Computed values

Within SevenNet-0 (machine-learned potential), ordered NiGe0.5Si0.5 (P21/m) (+2% [010] uniaxial strain, lateral dimensions fixed) is found to have an energy relative to the unstrained cell of 2.724 meV/atom and a uniaxial stress, positive in tension of 3.337 GPa.
Within Stillinger-Weber (force field), ordered ZnS0.5Te0.5 (P-4m2) (biaxially strained by -2.25% in the (110) plane, cell otherwise fixed) is found to have an energy relative to the unstrained cell of 15.14 meV/atom and a mean in-plane stress, positive in tension of -4.665 GPa.
alpha-trisilicon tetranitride (biaxially strained by +1.5% in the (0001) plane) was studied in DFT (PBEsol), where its energy relative to the unstrained cell equals 6.810 meV/atom and its mean in-plane stress, positive in tension equals 6.986 GPa.
Within PET-OMat-S (machine-learned potential), Fe2Ni3 (P-3m1) (-4.5% biaxial strain in the (0001) plane) is found to have an energy relative to the unstrained cell of 34.32 meV/atom and a mean in-plane stress, positive in tension of -17.98 GPa.
Within PET-OMat-S (machine-learned potential), cobalt monoboride (Cmcm) (-1.2% strain applied along the [100] axis) is found to have an energy relative to the unstrained cell of 0.807 meV/atom and a uniaxial stress, positive in tension of -2.727 GPa.
chalcopyrite CGSe (I-42d) (biaxially strained by -1.2% in the (001) plane) was studied in DFT (r2SCAN), where its energy relative to the unstrained cell equals 1.839 meV/atom and its mean in-plane stress, positive in tension equals -1.073 GPa.
Within PET-OMat-S (machine-learned potential), Si2GeO6 (C222) (-2% uniaxial strain along [100]) is found to have an energy relative to the unstrained cell of 2.181 meV/atom and a uniaxial stress, positive in tension of -2.294 GPa.
CdZnW2O8 (P2) (+1.6% uniaxial strain along [001]) was studied in DFT (PBE), where its energy relative to the unstrained cell equals 1.535 meV/atom and its uniaxial stress, positive in tension equals 2.492 GPa.
Within PET-OMAD-S (machine-learned potential), GeO2 (C2/c) (+1% biaxial strain in the (001) plane) is found to have an energy relative to the unstrained cell of 0.664 meV/atom and a mean in-plane stress, positive in tension of 0.669 GPa.
Au5Ag2 (R-3m) (biaxially strained by -1.5% in the (0001) plane) was studied in EAM (force field), where its energy relative to the unstrained cell equals 5.341 meV/atom and its mean in-plane stress, positive in tension equals -3.508 GPa.
Within PET-OMAD-S (machine-learned potential), BaTiO3 (Amm2) (-1% biaxial strain in the (001) plane) is found to have an energy relative to the unstrained cell of 2.728 meV/atom and a mean in-plane stress, positive in tension of -3.492 GPa.
Within PET-MAD-S 1.6 (machine-learned potential), C14 HfAl2 (P63/mmc) (-0.8% biaxial strain in the (0001) plane) is found to have an energy relative to the unstrained cell of 1.826 meV/atom and a mean in-plane stress, positive in tension of -2.184 GPa.
Within DFT (PBE), W2MoO9 (Cmmm) (+2% [010] uniaxial strain, lateral dimensions fixed) is found to have an energy relative to the unstrained cell of 6.657 meV/atom and a uniaxial stress, positive in tension of 6.796 GPa.
Within DFT (PBEsol), Sc3Al2N5 (R-3m) (-4.5% biaxial strain in the (0001) plane, other dimensions held) is found to have an energy relative to the unstrained cell of 82.91 meV/atom and a mean in-plane stress, positive in tension of -32.17 GPa.
lanthanum lutetium oxide (P3m1) (biaxially strained by -1.2% in the (0001) plane) was studied in MACE-MPA-0 (machine-learned potential), where its energy relative to the unstrained cell equals 3.336 meV/atom and its mean in-plane stress, positive in tension equals -3.102 GPa.
Within DFT (PBE), CoNi3Si8 (Pm-3m) (-0.5% biaxial strain in the (111) plane) is found to have an energy relative to the unstrained cell of 0.720 meV/atom and a mean in-plane stress, positive in tension of -1.655 GPa.
GeSi3O8 (Cmmm) (+3% biaxial strain in the (001) plane) was studied in DFT (PBEsol) (remark: doubtful), where its energy relative to the unstrained cell equals 18.57 meV/atom.
Nb2AsP (Imm2) (+1% biaxial strain in the (001) plane, other dimensions held) was studied in DFT (PBE), where its energy relative to the unstrained cell equals 4.259 meV/atom and its mean in-plane stress, positive in tension equals 4.227 GPa.
Within SevenNet-l3i5 (machine-learned potential), ordered Sn0.5Ge0.5Se0.5Te0.5 (P4mm) (+3% strain applied along the [100] axis) is found to have an energy relative to the unstrained cell of 1.399 meV/atom and a uniaxial stress, positive in tension of 0.498 GPa.
Within DFT (PBEsol), ordered Cd0.8Hg0.2Se (P3m1) (biaxially strained by +2.4% in the (0001) plane, cell otherwise fixed) is found to have an energy relative to the unstrained cell of 10.47 meV/atom and a mean in-plane stress, positive in tension of 2.535 GPa.
Within DFT (PBE), zinc-blende GaAs (F-43m) (+2% biaxial strain in the (110) plane, other dimensions held) is found to have an energy relative to the unstrained cell of 8.459 meV/atom and a mean in-plane stress, positive in tension of 2.742 GPa.
InGa3Al2N6 (P3m1) (+2.4% biaxial strain in the (0001) plane, other dimensions held) was studied in PET-MAD-S 1.6 (machine-learned potential), where its energy relative to the unstrained cell equals 17.91 meV/atom and its mean in-plane stress, positive in tension equals 9.745 GPa.
A sheet of PbO (+1.5% uniaxial strain in its plane, at right angles to a shortest lattice vector) was studied in MACE-MPA-0 (machine-learned potential), where its energy relative to the unstrained cell equals 0.046 meV/atom and its uniaxial stress, positive in tension equals 0.029 N/m.
Within MACE-MPA-0 (machine-learned potential), Na3Ag3O2I2 (P-4m2) (biaxially strained by -2% in the (001) plane) is found to have an energy relative to the unstrained cell of 2.962 meV/atom and a mean in-plane stress, positive in tension of -1.160 GPa.
Within PBE+D3, Zn3In2S6 (P3m1) (+1.2% biaxial strain in the (0001) plane) is found to have an energy relative to the unstrained cell of 2.227 meV/atom and a mean in-plane stress, positive in tension of 1.371 GPa.
ordered LiTa0.5Nb0.5O3 (R3) (biaxially strained by +3% in the (0001) plane) was studied in PET-MAD-S 1.6 (machine-learned potential), where its energy relative to the unstrained cell equals 19.75 meV/atom and its mean in-plane stress, positive in tension equals 9.168 GPa.
Within WC, ordered Mg0.5Zn0.5O (P4/mmm) (biaxially strained by +1% in the (001) plane) is found to have an energy relative to the unstrained cell of 1.494 meV/atom and a mean in-plane stress, positive in tension of 2.655 GPa.
LaRu3As2 (P6/mmm) (biaxially strained by +1.6% in the (0001) plane, cell otherwise fixed) was studied in DFT (PBEsol) (remark: doubtful), where its energy relative to the unstrained cell equals 9.588 meV/atom.
ordered Ge0.875Si0.125 (P3m1) (biaxially strained by +3% in the (0001) plane) was studied in Tersoff (force field), where its energy relative to the unstrained cell equals 22.18 meV/atom and its mean in-plane stress, positive in tension equals 5.048 GPa.
BaMnSb2 (I4/mmm) (biaxially strained by +2.4% in the (100) plane) was studied in CHGNet 0.3.0 (machine-learned potential), where its energy relative to the unstrained cell equals 3.244 meV/atom and its mean in-plane stress, positive in tension equals 0.621 GPa.
Within SevenNet-0 (machine-learned potential), an atomically thin sheet of MoReSe4 (+3% equibiaxial in-plane strain) is found to have an energy relative to the unstrained cell of 16.92 meV/atom and a mean in-plane stress, positive in tension of 2.663 N/m.
MnO (R-3m) (-1% uniaxial strain along [11-20]) was studied in rigid-ion Morse (force field) (remark: doubtful), where its energy relative to the unstrained cell equals 0.666 meV/atom and its uniaxial stress, positive in tension equals -1.959 GPa.